Computed values

compound; symmetry; case; theory; remark; result
I adatom on Ru(0001) precovered with 6.9 CH3 per nm²; -; slab cell with a surface area of 1.02 nm²; r2SCAN+rVV10//rev-vdW-DF2; the same calculation in rev-vdW-DF2 missed its lab check on clean surfaces; "adsorption energy (negative if bound) -3.17 eV; change in adsorption energy from the clean surface (positive if weaker) 0.73 eV"
polar orthorhombic (Pca21) Hf0.25Zr0.75O2 with Al on 12.5% of the cation sites and compensating vacancies on 3.12% of the O sites; -; relaxed lattice parameters and positions (zero stress), one Zr21Hf7Al4O62 SQS, no configurational averaging; r2SCAN+rVV10; a more distorted form of the stress-free polar phase is lower; "mean Bader charge of Al 2.59 e; mean Bader charge of Zr 2.68 e; mean Bader charge of Hf 2.72 e; mean Bader charge of O -1.38 e"
a (001) superlattice of perovskite SrTiO3 and CaTiO3; -; 1 and 3 cation planes in turn, stress-free, space group Pmc21, pseudocubic axes a ≤ b; GGA-PBEsol; the same calculation in PBEsol on the r2SCAN+rVV10 structure missed its lab check; "optical permittivity along a 6.19; optical permittivity along b 6.19; optical permittivity along c 6.23"
bond-cleaving attack of HF, accompanied by H3PO4, on the Si–N bond of the Si3N4 cluster model Si(NH2)F2-N(SiH3)2 in water; -; 3 additional explicit water molecules, 1 M preassociated etchant, associative pathway; ωB97M-V/C-PCM//B3LYP-D4; "this method missed its lab check; no saddle was found, so a constrained structure stands in for it; in ωB97M-V/SMD it lies below a neighboring minimum, so is no barrier from that side"; Gibbs energy of the first transition state relative to the separated reactants (Si-F forms, 25 °C) 34.6 kJ/mol
gas-phase ligand exchange WH2Cp2 + Al(C2H5)3 → WH(C2H5)Cp2 + AlH(C2H5)2; -; -; transition-state theory with Eckart tunneling on PBE0-D3(BJ)//ωB97X-D3(BJ); not checked against measurements; "log10 of the rate constant in cm³ molecule⁻¹ s⁻¹ (100 °C, high-pressure limit) -37.0; log10 of the rate constant in cm³ molecule⁻¹ s⁻¹ (200 °C, high-pressure limit) -32.6; log10 of the rate constant in cm³ molecule⁻¹ s⁻¹ (300 °C, high-pressure limit) -29.7; log10 of the rate constant in cm³ molecule⁻¹ s⁻¹ (400 °C, high-pressure limit) -27.6"
H2* + Cl* → HCl* + H* step on the Si-terminated (110) facet of Mo5Si3; -; -; harmonic transition-state theory on rev-vdW-DF2; this method missed its lab check on barriers; "log10 of the forward rate constant in s⁻¹ (200 °C, per site at unit coverages) -4.2; log10 of the forward rate constant in s⁻¹ (300 °C, per site at unit coverages) -1.9; log10 of the forward rate constant in s⁻¹ (400 °C, per site at unit coverages) -0.2; log10 of the backward rate constant in s⁻¹ (300 °C, per site at unit coverages) 7.7"
α-cristobalite SiO2(101) with 4.9 single silanols per nm²; -; "band of the Si-O stretch of O bonded to Al and Si (mixed with the Al-O stretch of O bonded to Al and Si; one mode per cell) at the reacting site after the step Al-O-H* + HfCl4 → Al-O-HfCl3* + HCl (earlier: AlMe3 monomer binds at O-H and loses Me as CH4, then H2O replaces the grafted group's Me with OH, releasing CH4 (twice)), 1.6 nm² cell"; r2SCAN+rVV10; "not checked against measurements; the product may have lower forms"; infrared intensity (per cell, field normal to the surface) 130 km/mol
Si2CN4; Aea2; Zr_Si; r²SCAN; -; "Bader charge of the Zr atom (defect charge 0) 2.43 e; Bader charge of the Zr atom (defect charge -2) 2.34 e; Bader charge of the Zr atom (defect charge -3) 2.11 e"
amorphous indium gallium zinc oxide with an atomic ratio of In:Ga:Zn = 5:1:6; -; "O atom (bonded to 2 In and 2 Zn; 3.54 Å from the defect) at an O vacancy holding one H (charge -1; as H on metal; the missing O was bonded to 2 In and 1 Ga; nearest metals Ga at 1.6 Å, In at 1.7 Å, In at 2.4 Å, Zn at 3.3 Å and Zn at 3.7 Å)"; LAK on r2SCAN geometries; "such values missed their lab check; a learned potential made the glass; it may ionize in a larger cell; metals trap two of the electrons, and in HSE06 such forms are almost never as stable as charge +1"; quadrupole coupling C_Q of ¹⁷O 2.56 MHz
gaseous SiMe4; -; name: tetramethylsilane; binary-encounter-Bethe (BEB) theory on Hartree-Fock orbitals with an ωB97M-V threshold; this method missed its lab check; peak total electron-impact ionization cross section 15.5 Å²
ZrSiO4; I41/amd; Mg_i; r²SCAN; this charge state isn't settled; distance from the Mg atom to its nearest neighbour, O (charge -1) 1.87 Å
pristine W(110); -; "surface W atom (bonded to 10 W, and to C and Al of the adsorbate; 0.1 Å above the adsorbate-free surface's top heavy atom) beside the adsorbed product of the step AlHMe2 → AlMe2* + H*, 0.88 nm⁻² coverage"; RPBE ΔSCF on r2SCAN+rVV10 geometries; "its lab check passed, but had no case like this; the product may have lower forms"; "core-level W 4f7/2 binding energy (from the Fermi level, calibrated to one measured line) 31.26 eV; core-level W 4f7/2 binding-energy shift (relative to the substrate's own line) -0.13 eV"
HfN; Fm-3m; migration of the Br interstitial, Br_N at rest (N ejected), p(Br2) = 1 bar, infinite dilution, compound formation suppressed; r2SCAN+rVV10 + harmonic transition-state theory on rescaled r2SCAN geometries and vibrations; "not checked against measurements; the small cell strains the interstitial, raising its energy; the small cell strains the saddle, raising its energy"; "log10 of the permeability in atoms/(m s) (100 °C) -156.2; log10 of the permeability in atoms/(m s) (400 °C) -78.9; log10 of the permeability in atoms/(m s) (800 °C) -43.1"
TS2 of the aqueous Sn(OH)F2-OSn(OH)3 + F⁻ reaction (Sn–O cleavage, cluster model of SnO2); -; "3 further explicit waters, etchant at 1 mol/L, a path on which the metal first binds the new group; at this point: Sn-O breaks"; ωB97M-V/SMD//B3LYP-D4; -; "Sn-O Wiberg bond order (bond to the leaving group) 0.03; intrinsic atomic orbital charge on the central Sn 2.09 e; intrinsic atomic orbital charge on the leaving O -0.90 e"
amorphous indium gallium zinc oxide with an atomic ratio of In:Ga:Zn = 2:1:1; -; "H atom (neighbours Zn at 1.85 Å (which has 4 O), In at 2.02 Å (5 O), Zn at 2.10 Å (4 O); nearest O at 2.47 and 2.49 Å) at an O vacancy with one H 2.6 Å away (charge -1; as H on metal; the missing O was bonded to 1 In, 1 Ga and 2 Zn; the metals nearest to the vacant site are Ga at 1.6 Å, In at 1.7 Å, Zn at 2.2 Å, Zn at 2.3 Å and Zn at 3.6 Å)"; r²SCAN; "such values missed their lab check, which had only other elements; a learned potential made the glass; metals trap two of the electrons, and in HSE06 such forms are almost never as stable as charge +1"; "quadrupole coupling C_Q of ²H 0.029 MHz; field-gradient asymmetry η 0.37"
Hf(NEtMe)4 adsorbed on bare bixbyite Y2O3(111); -; coverage 0.52 per nm², intact; r2SCAN+rVV10; -; "net Bader charge on the adsorbate -0.16 e; vacuum level shift on adsorption -0.12 eV"
Mg-W codoped zincblende GaN with 12.5% and 4.17% of the cations replaced, respectively; -; relaxed lattice parameters and positions (zero stress), one Ga40Mg6W2N48 SQS, no configurational averaging; r2SCAN+rVV10; not checked against measurements; lattice constant a 4.531 Å
fluorosilicate glass (SiOF) with 7% F (modelled as Si36F8O68); -; reaction Si-O + H2S → Si-SH + H-O of one molecule with one Si-O bond, at one 1.62 Å bond picked as typical, with the attacked Si bonded to 4 O, and the leaving O to 2 Si at an angle of 142° to the bond; r2SCAN+rVV10; "this method missed its lab check on reaction energies; the glass is a bond-switching model"; reaction energy (from the free gas and the empty glass, negative if favourable) 1.38 eV
α-Ga2O3 (R-3c) doped with Ta on 1.56% of the Ga sites (6.5×10²⁰ cm⁻³); -; periodic array of neutral dopants, at the undoped r2SCAN lattice, site symmetry 1; r²SCAN; "the same calculation in HSE06 missed its lab check; another form is close in energy, and other methods may prefer it"; change from spin-orbit coupling in the optical effective mass (undoped host with as many electrons in rigid bands) 0.0 %
zinc-blende ZnS; -; Cr_Zn, ground-state structure at each charge state q; DD-r2SCAN; not checked against measurements; "relaxation volume (charge 0) 4.5 Å³; slope of the formation energy with tensile biaxial strain in the (001) plane (charge 0, minimum over orientations) -63 meV/%; slope of the formation energy with tensile biaxial strain in the (001) plane (charge 0, maximum over orientations) 5 meV/%; slope of the formation energy with tensile strain under uniaxial stress along [110] (charge 0, minimum over orientations) -32 meV/%; slope of the formation energy with tensile strain under uniaxial stress along [110] (charge 0, maximum over orientations) 2 meV/%"
RhO(hfac) on Rh(100); -; hfac: hexafluoroacetylacetonate; optB88-vdW//rev-vdW-DF2; the same calculation in rev-vdW-DF2 missed its lab check; formation energy (against Rh(s), H2O(g), CH4(g), HF(g) and H2(g)) 8.42 eV
gaseous MoO2(NH2)(iPr-amd)⁻; -; doublet, anion of: amido(N,N'-diisopropylacetamidinato)dioxomolybdenum; ωB97X-D3(BJ); -; "largest N-Mo-O angle 146 degrees; O-Mo-O angle 112 degrees"
gas-phase abstraction Cu(P(CH3)3)(acac) + H → Cu(CH3C(O)CHC(CH2)O)(P(CH3)3) + H2; -; acac: acetylacetonate; transition-state theory with Eckart tunneling on PW6B95-D3(BJ)//ωB97X-D3(BJ); not checked against measurements; "log10 of the rate constant in cm³ molecule⁻¹ s⁻¹ (100 °C, high-pressure limit) -13.1; log10 of the rate constant in cm³ molecule⁻¹ s⁻¹ (200 °C, high-pressure limit) -12.7; log10 of the rate constant in cm³ molecule⁻¹ s⁻¹ (300 °C, high-pressure limit) -12.3; log10 of the rate constant in cm³ molecule⁻¹ s⁻¹ (400 °C, high-pressure limit) -12.0"
hydroxylated hexagonal La2O3(0001), with 10.0 OH per nm²; -; "band of the O-H stretch of weakly hydrogen-bonded OH bonded to three La (the lower in wavenumber of 2 such; one mode per cell) at the reacting site before the step O-H* + HfCl4 → O-HfCl3* + HCl, 1.2 nm² cell"; r2SCAN+rVV10; one of several forms of this termination; "mean length of the stretching bonds 0.966 Å; Cartesian force constant between the bond's two atoms (along the bond) 47.5 eV/Å²; hydrogen-bond length from H to O 2.22 Å"